DFT results

rhombohedral Y₂Fe₁₇C₃ [R3̄m] by GGA-PBE => magnetic moment 1.56 μB/atom
orthorhombic perovskite CaMnO₃, spins alternating (010) planes by GGA-PBE => magnetic moment 0.00 μB/atom
K6IrCrF12 [R-3m], at 8 GPa by GGA-PBE => magnetic moment 0.15 μB/atom
orthorhombic Mn₂PtNi₅ [Pmmm], +2% uniaxial strain along [100] by r²SCAN => magnetic moment 1.37 μB/atom
VSnS4 [P-3m1], +1% uniaxial strain along [1-100] by optB88-vdW => magnetic moment 0.17 μB/atom
La2MnSb4 [P-4m2], +5.4% shear strain between [100] and [001] by DFT-LDA => magnetic moment 0.00 μB/atom
cubic CoFe₂O₄ [Fd3̄m], at 20 GPa by DFT-LDA => magnetic moment 0.71 μB/atom [measured: CoFe2O4 (spinel, Fd-3m) at ambient pressure: saturation moment per atom = 0.529 μB (0 K)]
cubic Ni₃Au [Fm3̄m] by GGA-PBE => magnetic moment 0.39 μB/atom [measured: Ni0.75Au0.25 (alloy, Fm-3m): saturation moment per atom = 0.32 μB (quenched solid solution, from saturation magnetisation extrapolated to 0 K)]
orthorhombic LaMnO₃ [Pnma], +0.8% biaxial strain in the (001) plane by r²SCAN => magnetic moment 0.80 μB/atom
CsCl-type CoFe, at 12 GPa by GGA-PBE => magnetic moment 2.25 μB/atom [measured: CoFe (Pm-3m) at ambient pressure: saturation moment per atom = 2.4 μB (nearly complete atomic order)]
hexagonal Zr₂MnAs₂ [P6₃/mmc] by GGA-PBE => magnetic moment 0.19 μB/atom
CoCu4 [P-1] by revPBE => magnetic moment 0.00 μB/atom
CrSBr, 2D sheet by GGA-PBEsol => magnetic moment 1.00 μB/atom
orthorhombic V₂NbMoO₈ [Cmmm] by DFT-LDA => magnetic moment 0.26 μB/atom
HfVS4, sheet, +1% biaxial strain in its plane by GGA-PBEsol => magnetic moment 0.17 μB/atom
NaLaRuTaO6 [F-43m] by RPBE => magnetic moment 0.10 μB/atom
hexagonal BaFe₂O₄ [P6₃22] by LAK => magnetic moment 0.00 μB/atom
rhombohedral FeZrO₃ [R3̄], on the lattice of MnZrO3 by GGA-PBEsol => magnetic moment 0.00 μB/atom
MnRu2Si [Fm-3m], on the lattice of MnFe2Si by LAK => magnetic moment 0.76 μB/atom
tetragonal Sr₂FeNbO₆ [P4/mmm] by GGA-PBE => magnetic moment 0.39 μB/atom
rhombohedral CrNiO₃ [R3̄] by r²SCAN => magnetic moment 0.80 μB/atom
thortveitite-type Mn2P2O7 [C2/m] by PBE+U => magnetic moment 0.00 μB/atom
trigonal WTi₂CrN₄ [P3̄m1] by revPBE (remark: not the ground state) => magnetic moment 0.26 μB/atom
monoclinic Cd₂MnTe₃ [Cm], +3% uniaxial strain along [010], other dimensions held by GGA-PBEsol => magnetic moment 0.00 μB/atom